DFT results

a-InGaO (In:Ga = 3:1), O atom (bonded to 4 In; 3.18 Å from the defect) at an O vacancy (charge +2; the missing O was bonded to 2 In and 1 Ga; nearest metals Ga at 2.0 Å, In at 2.5 Å, In at 3.0 Å, In at 3.2 Å and Ga at 3.4 Å)
functional: LAK on r2SCAN geometries
remark: such values missed their lab check; a learned potential made the glass; includes a lasting rearrangement of the glass
oxygen-17 quadrupolar coupling C_Q: -4.85 MHz

amorphous InGaZnO_x (In/Ga/Zn molar ratio 2/1/3), O atom (bonded to 1 In and 3 Zn; to 4 Zn without the defect; 2.79 Å from the defect) at interstitial H (charge -1; as H on metal; nearest metals Zn at 1.7 Å, Zn at 1.7 Å, Zn at 2.5 Å, Zn at 2.7 Å and In at 3.0 Å)
functional: HSE06 on r2SCAN geometries
remark: such values missed their lab check; a learned potential made the glass; usually not the lowest form at this charge; includes a lasting rearrangement of the glass
oxygen-17 quadrupolar coupling C_Q: 2.72 MHz

amorphous InGaZnO_x (In/Ga/Zn molar ratio 3/2/1), O atom (bonded to 2 In and 1 Ga; to 2 In and 2 Ga without the defect; 3.05 Å from the defect) at an O vacancy (charge 0; the missing O was bonded to 1 In, 2 Ga and 1 Zn; nearest metals Ga at 1.8 Å, In at 1.8 Å, Zn at 2.5 Å, Ga at 2.5 Å and Ga at 3.5 Å)
functional: LAK on r2SCAN geometries
remark: such values missed their lab check; a learned potential made the glass
oxygen-17 quadrupolar coupling C_Q: 1.39 MHz

amorphous In-Ga-Zn oxide (In:Ga:Zn = 1:4:1), O atom (bonded to 2 Ga and 1 Zn; to 1 In, 2 Ga and 1 Zn without the defect; 2.62 Å from the defect) at interstitial H (charge -1; as a hydroxyl; nearest metals Ga at 2.5 Å, Zn at 2.7 Å, In at 2.7 Å, Ga at 3.0 Å and In at 3.0 Å)
functional: LAK on r2SCAN geometries
remark: such values missed their lab check; a learned potential made the glass; it may ionize in a larger cell; metals trap two of the electrons, and in HSE06 such forms are almost never as stable as charge +1; includes a lasting rearrangement of the glass
oxygen-17 quadrupolar coupling C_Q: 5.22 MHz

a-InZnO (In:Zn = 2:1), O atom (bonded to 3 In and 1 Zn; 3.65 Å from the defect) (the lower in coupling of 2 such) at interstitial H (charge -1; as a hydroxyl; nearest metals Zn at 2.5 Å, In at 2.5 Å, Zn at 2.5 Å, In at 2.9 Å and Zn at 3.1 Å)
functional: LAK on r2SCAN geometries
remark: such values missed their lab check; a learned potential made the glass; it may ionize in a larger cell; metals trap two of the electrons, and in HSE06 such forms are almost never as stable as charge +1
oxygen-17 quadrupolar coupling C_Q: -2.44 MHz

a-InGaO (In:Ga = 1:2), O atom (bonded to 3 Ga at 1.86 to 1.97 Å), quenched sample no. 6, free of defects
functional: r2SCAN with semicore states
remark: such values missed their lab check; a learned potential made the glass
oxygen-17 quadrupolar coupling C_Q: 5.45 MHz

amorphous InGaZnO_x (In/Ga/Zn molar ratio 1/3/6), O atom (bonded to 2 In and 2 Zn; 2.38 Å from the defect) at an O vacancy holding two H (charge +2; as one H on metal and a hydroxyl; the missing O was bonded to 1 Ga and 3 Zn; nearest metals Ga at 1.6 Å, Zn at 2.1 Å, Zn at 2.1 Å, Zn at 2.6 Å and In at 3.4 Å)
functional: DFT-r2SCAN
remark: such values missed their lab check; a learned potential made the glass
oxygen-17 quadrupolar coupling C_Q: 1.79 MHz
electric field gradient asymmetry parameter: 0.57

amorphous InGaZnO_x (In/Ga/Zn molar ratio 3/1/2), O atom (bonded to 2 Ga and 1 Zn; to 1 In, 2 Ga and 1 Zn without the defect; 2.56 Å from the defect) at an O vacancy with one H 2.8 Å away (charge -1; as H on metal; the missing O was bonded to 1 In, 1 Ga and 2 Zn; the metals nearest to the vacant site are Ga at 1.5 Å, In at 1.8 Å, Zn at 2.7 Å, Zn at 2.9 Å and Zn at 3.0 Å)
functional: DFT-r2SCAN
remark: such values missed their lab check; a learned potential made the glass; it may ionize in a larger cell; metals trap two of the electrons, and in HSE06 such forms are almost never as stable as charge +1
oxygen-17 quadrupolar coupling C_Q: 4.45 MHz
electric field gradient asymmetry parameter: 0.14

amorphous Ga-Zn oxide (Ga:Zn = 5:1), O atom (bonded to 3 Ga and 1 Zn; 2.72 Å from the defect) at an O vacancy holding one H (charge -1; as H on metal; the missing O was bonded to 3 Ga; nearest metals Ga at 1.6 Å, Ga at 1.7 Å, Ga at 2.2 Å, Ga at 3.2 Å and Ga at 3.3 Å)
functional: LAK on r2SCAN geometries
remark: such values missed their lab check; a learned potential made the glass; metals trap two of the electrons
oxygen-17 quadrupolar coupling C_Q: 3.39 MHz

amorphous In2O3, O atom (bonded to 4 In; 3.79 Å from the defect) at interstitial H (charge -1; as H on metal; nearest metals In at 2.1 Å, In at 2.2 Å, In at 2.4 Å, In at 2.5 Å and In at 3.2 Å)
functional: LAK on r2SCAN geometries
remark: such values missed their lab check; a learned potential made the glass; usually not the lowest form at this charge; includes a lasting rearrangement of the glass
oxygen-17 quadrupolar coupling C_Q: -2.41 MHz

amorphous InGaZnO_x (In/Ga/Zn molar ratio 2/3/1), O atom (bonded to 1 In, 2 Ga and 1 Zn; 3.00 Å from the defect) at interstitial H (charge -1; as a hydroxyl; nearest metals Zn at 2.2 Å, In at 2.4 Å, In at 2.6 Å, In at 2.8 Å and Ga at 3.3 Å)
functional: DFT-r2SCAN
remark: such values missed their lab check; a learned potential made the glass; metals trap two of the electrons, and in HSE06 such forms are almost never as stable as charge +1
oxygen-17 quadrupolar coupling C_Q: 6.54 MHz
electric field gradient asymmetry parameter: 0.50

amorphous Ga2O3, O atom (bonded to 3 Ga; 2.63 Å from the defect) at interstitial H (charge -1; as H on metal; nearest metals Ga at 1.5 Å, Ga at 2.5 Å, Ga at 2.8 Å, Ga at 3.0 Å and Ga at 3.2 Å)
functional: DFT-r2SCAN
remark: such values missed their lab check; a learned potential made the glass; usually not the lowest form at this charge; includes a lasting rearrangement of the glass
oxygen-17 quadrupolar coupling C_Q: 3.45 MHz
electric field gradient asymmetry parameter: 0.35

a-InGaO (In:Ga = 2:1), O atom (bonded to 2 In and 2 Ga; to 1 In and 2 Ga without the defect; 3.20 Å from the defect) at an O vacancy (charge 0; the missing O was bonded to 2 In and 2 Ga; nearest metals In at 1.8 Å, Ga at 1.8 Å, In at 2.1 Å, Ga at 2.3 Å and Ga at 3.7 Å)
functional: HSE06 on r2SCAN geometries
remark: such values missed their lab check; a learned potential made the glass
oxygen-17 quadrupolar coupling C_Q: 2.24 MHz

amorphous InGaZnO_x (In/Ga/Zn molar ratio 5/1/3), O atom (bonded to 3 In and 1 Zn; 2.57 Å from the defect) at an O vacancy with one H 3.7 Å away (charge +1; as H on metal; the missing O was bonded to 3 In and 1 Zn; the metals nearest to the vacant site are Zn at 1.6 Å, In at 2.1 Å, In at 2.6 Å, Zn at 3.0 Å and In at 3.0 Å)
functional: LAK on r2SCAN geometries
remark: such values missed their lab check; a learned potential made the glass
oxygen-17 quadrupolar coupling C_Q: 2.16 MHz

amorphous InGaZnO_x (In/Ga/Zn molar ratio 5/1/6), O atom (bonded to 2 In and 2 Zn; 2.84 Å from the defect) at an O vacancy holding one H (charge -1; as H on metal; the missing O was bonded to 2 In and 2 Zn; nearest metals Zn at 2.0 Å, In at 2.0 Å, Zn at 2.2 Å, In at 2.4 Å and Zn at 3.1 Å)
functional: DFT-r2SCAN
remark: such values missed their lab check; a learned potential made the glass; it may ionize in a larger cell; metals trap two of the electrons, and in HSE06 such forms are almost never as stable as charge +1
oxygen-17 quadrupolar coupling C_Q: -1.51 MHz
electric field gradient asymmetry parameter: 0.82

amorphous In-Ga-Zn oxide (In:Ga:Zn = 1:2:1), O atom (bonded to 1 In, 2 Ga and 1 Zn; to 1 In and 2 Ga without the defect; 3.97 Å from the defect) at an O vacancy holding two H (charge +2; as one H on metal and a hydroxyl; the missing O was bonded to 2 Ga and 1 Zn; nearest metals Ga at 1.7 Å, Zn at 2.1 Å, Ga at 2.9 Å, Ga at 3.1 Å and Zn at 3.3 Å)
functional: DFT-r2SCAN
remark: such values missed their lab check; a learned potential made the glass; includes a lasting rearrangement of the glass
oxygen-17 quadrupolar coupling C_Q: -3.95 MHz
electric field gradient asymmetry parameter: 0.39

a-InGaO (In:Ga = 1:5), O atom (bonded to 1 In and 2 Ga at 1.87 to 2.08 Å), quenched sample no. 3, free of defects
functional: LAK on r2SCAN geometries
remark: such values missed their lab check; a learned potential made the glass
oxygen-17 quadrupolar coupling C_Q: 6.00 MHz

amorphous In-Zn oxide (In:Zn = 1:5), O atom (bonded to 4 Zn; 2.65 Å from the defect) at an O vacancy (charge 0; the missing O was bonded to 1 In and 3 Zn; nearest metals Zn at 1.3 Å, Zn at 1.5 Å, Zn at 2.1 Å, In at 2.6 Å and In at 3.4 Å)
functional: DFT-r2SCAN
remark: such values missed their lab check; a learned potential made the glass; includes a lasting rearrangement of the glass
oxygen-17 quadrupolar coupling C_Q: -2.17 MHz
electric field gradient asymmetry parameter: 0.71

a-GaZnO (Ga:Zn = 2:1), O atom (bonded to 2 Ga and 2 Zn; to 2 Ga and 1 Zn without the defect; 2.59 Å from the defect) at an O vacancy (charge 0; the missing O was bonded to 2 Ga and 1 Zn; nearest metals Ga at 1.4 Å, Ga at 1.6 Å, Zn at 2.4 Å, Ga at 3.1 Å and Ga at 3.3 Å)
functional: HSE06 on r2SCAN geometries
remark: such values missed their lab check; a learned potential made the glass
oxygen-17 quadrupolar coupling C_Q: -4.18 MHz

amorphous Ga-Zn oxide (Ga:Zn = 1:1), O atom (bonded to 2 Ga and 2 Zn; to 2 Ga and 1 Zn without the defect; 3.46 Å from the defect) at an O vacancy holding one H (charge -1; as H on metal; the missing O was bonded to 2 Ga and 1 Zn; nearest metals Zn at 1.7 Å, Ga at 1.7 Å, Ga at 2.1 Å, Zn at 3.4 Å and Ga at 3.5 Å)
functional: DFT-r2SCAN
remark: such values missed their lab check; a learned potential made the glass; metals trap two of the electrons; the sign means little, as η is near 1
oxygen-17 quadrupolar coupling C_Q: -2.59 MHz
electric field gradient asymmetry parameter: 0.91

amorphous InGaZnO_x (In/Ga/Zn molar ratio 3/1/1), O atom (bonded to 1 In and 2 Ga at 1.87 to 2.16 Å), quenched sample no. 8, free of defects
functional: LAK on r2SCAN geometries
remark: such values missed their lab check; a learned potential made the glass
oxygen-17 quadrupolar coupling C_Q: 4.82 MHz

a-GaZnO (Ga:Zn = 1:2), O atom (bonded to 1 Ga and 2 Zn; 2.39 Å from the defect) at interstitial H (charge -1; as a hydroxyl; nearest metals Ga at 2.5 Å, Zn at 2.6 Å, Ga at 2.7 Å, Zn at 2.7 Å and Zn at 2.7 Å)
functional: DFT-r2SCAN
remark: such values missed their lab check; a learned potential made the glass; metals trap two of the electrons, and in HSE06 such forms are almost never as stable as charge +1
oxygen-17 quadrupolar coupling C_Q: 4.35 MHz
electric field gradient asymmetry parameter: 0.70

a-InZnO (In:Zn = 5:1), O atom (bonded to 4 In at 2.17 to 2.23 Å), quenched sample no. 3, free of defects
functional: r2SCAN with semicore states
remark: such values missed their lab check; a learned potential made the glass
oxygen-17 quadrupolar coupling C_Q: 1.47 MHz

amorphous InGaZnO_x (In/Ga/Zn molar ratio 4/1/1), O atom (bonded to 4 In; 2.92 Å from the defect) at an O vacancy with one H 2.5 Å away (charge -1; as H on metal; the missing O was bonded to 4 In; the metals nearest to the vacant site are In at 1.9 Å, In at 2.0 Å, In at 2.0 Å, In at 2.4 Å and In at 3.7 Å)
functional: HSE06 on r2SCAN geometries
remark: such values missed their lab check; a learned potential made the glass; the structure isn't a minimum in HSE06; it may ionize in a larger cell; metals trap two of the electrons, and in HSE06 such forms are almost never as stable as charge +1; includes a lasting rearrangement of the glass
oxygen-17 quadrupolar coupling C_Q: 2.53 MHz